Simulation summary

| Crystal | Symmetry | Method | Remark | Formation energy [eV per atom] |
|---|---|---|---|---|
| PdRuGe2 | P2_1 | GGA-PBE | doubtful: it includes the strain energy of another functional's geometry | -0.23 |
| GaIn5Se6 | Cm | PBE+D3(BJ) | - | -0.48 |